Computed values

r2SCAN+rVV10 gives a gain peak (mostly the O-H stretch of weakly hydrogen-bonded OH bonded to Si) in the infrared difference spectrum (after less before, reacting groups only, field normal to the surface, 20 cm-1 line width) of the step O-HfCl3* + H2S → O-HfCl2(SH)* + HCl (earlier: HfCl4 binds at O-H and loses Cl as HCl) on α-cristobalite SiO2(101) with 4.9 single silanols per nm² (1.6 nm² cell) (remark: such values missed their lab check in r2SCAN+rVV10; the product may have lower forms) a ν̃_harm of 3396 1/cm. r2SCAN+rVV10 gives the band of the bend of OH bonded to two Hf (the highest in wavenumber of 5 such; one mode per cell) at the reacting site after the step O-H* + HfBr4 → O-HfBr3* + HBr on OH-covered monoclinic HfO2(-111) (2.3 terminal OH nm⁻², 2.3 bridging OH nm⁻²) (1.3 nm² cell) (remark: such values missed their lab check in r2SCAN+rVV10; the product may have lower forms) a ν̃_harm of 1088 1/cm and a harmonic wavenumber ν̃ of the deuterated analogue (D instead of H) of 789 1/cm. DFT (PBEsol) gives the band of the antisymmetric deformation of CH3 bonded to C (2 modes per cell) at the reacting site after the step Si-H* + Hf(NEtMe)4 → Si-NEtMe* + HfH(NEtMe)3 on H-terminated Si(100)-(2×1) (one H per dimer atom) (1.2 nm² cell) (remark: the product may have lower forms) a mean harmonic wavenumber weighted by IR intensity of 1415 1/cm. ωB97X-D3(BJ) predicts that gaseous OsOCl (name: chlorooxoosmium) has a harm. freq. (mode 1/3, ascending) of 143 1/cm, a harm. freq. (mode 2/3, ascending) of 417 1/cm and a harm. freq. (mode 3/3, ascending) of 1080 1/cm. rev-vdW-DF2 predicts that the band of the C-H stretch of CH3 bonded to N (the 3rd highest in wavenumber of 3 such; one mode per cell) at the reacting site after the step Hf(NEtMe)4 → Hf(NEtMe)3* + NEtMe* on bare (0001)-oriented β-Si3N4 surface (1.5 nm² cell) (remark: such values missed their lab check in r2SCAN+rVV10; the product may have lower forms) has a ν̃_harm of 2583 1/cm. rev-vdW-DF2 gives the band of the antisymmetric Si-H stretch of SiH2 bonded to Si (one mode per cell) at the reacting site after the step Si2H6(g) → Si2H5* + H* (at the two atoms of one dimer (bare Si and bare Si)) on clean Si0.75Ge0.25(001)-2×1 (2.4 nm² cell) (remark: the product may have lower forms) a ν̃_harm of 2143 1/cm. r2SCAN+rVV10 predicts that the band of the Al-O stretch of OH bonded to two Al (mixed with the motion of the slab's own bonds; one mode per cell) at the reacting site before the step O-HfCl3* + H2O → O-HfCl2(OH)* + HCl (earlier: HfCl4 binds at O-H and loses Cl as HCl) on hydroxylated α-Al2O3(0001) (15.3 bridging OH/nm²) (1.4 nm² cell) (remark: such values missed their lab check in r2SCAN+rVV10; less sure, as it couples to atoms that were held) has a ν̃_harm of 701 1/cm and a harmonic wavenumber ν̃ of the deuterated analogue (D instead of H) of 665 1/cm. PBEsol at r2SCAN's lattice predicts that a defect pair of a C-for-O substitution and a H interstitial in monoclinic Ga2O3 (charge +3, at a 3-fold site of O, C1 but nearly Cs symmetry, local vibrational mode: the 2nd highest of 5, a bend or wag of H across its bond to C) has a ν_harm of 1295 1/cm. DFT (PBEsol) predicts that the band of the bend of GeH bonded to three Si (2 modes per cell) at the reacting site after the step Si-H* + MoO2Cl2 → Si-MoO2Cl* + HCl on Si0.5Ge0.5(100)-(2×1), with one H on each dimer atom (1.2 nm² cell) (remark: one random arrangement of the alloy; the product may have lower forms) has a mean harmonic wavenumber weighted by IR intensity of 536 1/cm. ωB97X-D3(BJ) gives gaseous TeO2Br⁺ (singlet, rearranged, cation of: bromodioxotellurium) a harm. freq. (mode 1/6, ascending) of 164 1/cm, a harm. freq. (mode 2/6, ascending) of 212 1/cm, a harm. freq. (mode 3/6, ascending) of 327 1/cm, a harm. freq. (mode 4/6, ascending) of 576 1/cm, a harm. freq. (mode 5/6, ascending) of 691 1/cm and a harm. freq. (mode 6/6, ascending) of 957 1/cm. HSE06 at r2SCAN's lattice predicts that O on C's site next to interstitial O in 4H-SiC (P63mc) (4H polytype, charge 0, C1 but nearly Cs symmetry, local vibrational mode: the 2nd highest of 3, an asymmetric Si-O-Si stretch) has a ν_harm of 1122 1/cm. r2SCAN meta-GGA predicts that Mg on Zn's site next to interstitial H in wurtzite ZnO (P63mc) (charge +1, Cs symmetry, local vibrational mode: the 4th highest of 7 found about its light atoms) (remark: its lab check passed, but had no case like this; may lie within the host's longitudinal optical band) has a ν_harm of 596 1/cm and a vibrational frequency in the harmonic approximation with magnesium-26 rather than magnesium-24 in the defect center of 590 1/cm. rev-vdW-DF2 gives the band of the Ge-O stretch of OH bonded to Ge (2 modes per cell) at the reacting site after the step O-H* + SiMe3(NMe2) → O-SiMe3* + HNMe2 on 2×1-reconstructed (100) face of germanium with each row consisting of identically oriented OH–Ge–Ge–H dimers (1.3 nm² cell) (remark: the product may have lower forms) a mean harmonic wavenumber weighted by IR intensity of 621 1/cm. DFT (PBEsol) gives the band of the skeletal bend at Mo bonded to five F and three Ru (mixed with the skeletal bend at Ru bonded to F and 9 Ru; Ru-F stretch of F bonded to Mo and Ru; 5 modes per cell) at the reacting site after the step MoF6 → MoF5* + F* on bare ruthenium (0001) substrate (1.0 nm² cell) (remark: such values missed their lab check in r2SCAN+rVV10; the product may have lower forms) a mean harmonic wavenumber weighted by IR intensity of 353 1/cm. ωB97X-D3(BJ) gives gaseous CrS3⁻ (doublet, anion of: chromium trisulfide) a harm. freq. (mode 1/6, ascending) of 112 1/cm, a harm. freq. (mode 2/6, ascending) of 161 1/cm, a harm. freq. (mode 3/6, ascending) of 162 1/cm, a harm. freq. (mode 4/6, ascending) of 406 1/cm, a harm. freq. (mode 5/6, ascending) of 535 1/cm and a harm. freq. (mode 6/6, ascending) of 535 1/cm. PBEsol at r2SCAN's lattice gives a defect pair of a H interstitial and the N self-interstitial in AlN (charge -2, Cs symmetry, local vibrational mode: the 2nd highest of 4) a vibrational wavenumber in the harmonic approximation using a cell with 72 sites and a single k point of 1321 1/cm.